Computed values

crystal; space group; system; functional; remark; highest Γ-point phonon frequency [cm⁻¹]
AlCuCa; P-62m, No. 189; -; PBEsol; without LO-TO splitting; 300
CuNaSe; Cmcm, No. 63; pressure: 4 GPa; r²SCAN+D3(BJ)-ATM; without LO-TO splitting; 325
Ba2SrS3; Immm; -; SOGGA11; without LO-TO splitting; 183
ordered PdNiGe₀.₅Si₀.₅; P4mm, No. 99; -; PBEsol; without LO-TO splitting; 415
Al2Te3; R-3m; -; LDA; without LO-TO splitting; 317
MgCd3Te4; P3m1; +2% uniaxial strain along [1-100]; PBEsol; without LO-TO splitting; 254
Li6NO5I; F-43m; -; r²SCAN+D3(BJ)-ATM; without LO-TO splitting; 929
NiCoRuW; Pmmm, No. 47; (001) in-plane biaxial strain of +3%, no out-of-plane cell relaxation; r²SCAN; without LO-TO splitting; 237